Computed values

formula & system & theory & remark & quadrupole coupling C_Q of ¹⁷O [MHz] \\
\hline
InGaZnO$_4$ (amorphous) & O atom (bonded to 2 In and 1 Ga; 3.43 Å from the defect) at interstitial H (charge -1; as H on metal; nearest metals In at 1.9 Å, In at 2.0 Å, Ga at 3.2 Å, Ga at 3.3 Å and Ga at 3.4 Å) & HSE06 on r2SCAN geometries & such values missed their lab check; a learned potential made the glass; usually not the lowest form at this charge; includes a lasting rearrangement of the glass & 6.48 \\
amorphous In-Ga-O with In:Ga = 3:1 & O atom (bonded to 4 In; 3.60 Å from the defect) at interstitial H (charge +1; as a hydroxyl; nearest metals Ga at 2.5 Å, In at 2.7 Å, Ga at 2.9 Å, Ga at 3.2 Å and In at 3.2 Å) & LAK on r2SCAN geometries & such values missed their lab check; a learned potential made the glass & 2.61 \\